First-principles data

Au12C21Si2Ti28 [P1, #1], (001) slab
functional: the study of adsorption in HSE06+D4 (starting from r2SCAN's structures)
remark: on one of two sides that nearly tie
energy change on chlorine adsorption using the HSE06 hybrid functional with Grimme's D4 dispersion: -1.44 eV

ScSi6Ti2 [Cmcm, #63], (110) slab
functional: the study of adsorption in HSE06+D4 (starting from r2SCAN's structures)
energy change on chlorine adsorption using the HSE06 hybrid functional with Grimme's D4 dispersion: -2.53 eV
HSE06-D4 adsorption energy of OH: -1.95 eV
HSE06+D4 adsorption energy difference ΔE_Cl* − ΔE_OH*: -0.58 eV

Mg3N4Ti2 [P-3m1, #164], (0001) slab
functional: the study of adsorption in HSE06+D4 (starting from r2SCAN's structures)
energy change on chlorine adsorption using the HSE06 hybrid functional with Grimme's D4 dispersion: -2.20 eV
HSE06-D4 adsorption energy of OH: -2.19 eV
HSE06+D4 adsorption energy difference ΔE_Cl* − ΔE_OH*: -0.01 eV

NiPTa [Pnma, #62], (210) slab
functional: the study of adsorption in HSE06+D4 (starting from r2SCAN's structures)
energy change on chlorine adsorption using the HSE06 hybrid functional with Grimme's D4 dispersion: -1.81 eV
HSE06-D4 adsorption energy of OH: -1.35 eV
HSE06+D4 adsorption energy difference ΔE_Cl* − ΔE_OH*: -0.45 eV

Na2Mg3W5N10 [R3m], (0001) surface
functional: the study of adsorption in HSE06+D4 (starting from r2SCAN's structures)
energy change on chlorine adsorption using the HSE06 hybrid functional with Grimme's D4 dispersion: -1.53 eV